DFT results

When Ca5Bi6NiO12Cl6 [Pm] is calculated with DFT-HSE06, the calculated band-gap energy is 3.67 eV.
We ran DFT-r2SCAN on the radium barium tungsten oxide Ra₂BaWO₆ [Fm3̄m] and found that its bulk elastic modulus is 104 GPa.
When the (015) face of tantalum manganese boride TaMn₂B₄ [Immm] is calculated with DFT-r2SCAN, the WF is 4.48 eV.
When the cobalt manganese tungsten oxide CoMn₂WO₆ [P1̄] is calculated with r2SCAN+U, the maximum magnetic moment on an individual atom is 4.12 Bohr magnetons, the magnetisation μ_0M is 0.00 T and the energy advantage of parallel spin alignment over the best alternative arrangement is -15 meV per magnetic atom.
When the copper aluminum oxide CuAl₃O₅ [P2₁/m] is calculated with DFT-r2SCAN, the V/N is 9.7 Å³ per atom.
We ran r2SCAN+rVV10 on the cadmium molybdenum telluride CdMoTe₂ [C2/m] and found that its enthalpy of formation is -0.34 eV per atom.
We ran DFT-r2SCAN on the gold tantalum oxide AuTaO₄ [P2₁/c] and found that its V/N is 12.3 Å³ per atom.
When the copper indium zirconium telluride CuInZrTe₄ [P3m1] is calculated with r2SCAN+rVV10, the calculated band-gap energy is 0.00 eV.
When CsMn₄AsS₃ [Cmcm] is calculated with DFT-HSE06, the V/N is 25.0 Å³ per atom.
We ran DFT-r2SCAN on the chromium gallium germanide Cr₂GaGe [P2₁] and found that its V/N is 14.9 Å³ per atom.
When RbNaCoMnSe3 [P212121] is calculated with DFT-HSE06, the calculated band-gap energy is 2.72 eV.
When the nickel sulfide Ni₁₁S₂₄ [P2/m] (double counting: fixed, kelvin: 600) is calculated with PBEsol+DMFT at 600 K with a fixed double counting, paramagnetic, the DMFT-calculated electronic gap of the paramagnet is 0.0 eV, the DFT+DMFT mass enhancement factor is 1.90, the γ per formula unit (DMFT) is 120.2 mJ/(mol K²), the maximum persistent local moment μ_loc (one Cartesian component, paramagnetic DMFT) is 0.50 Bohr magnetons and the max. local √⟨m_z²⟩ (DMFT) is 1.14 Bohr magnetons.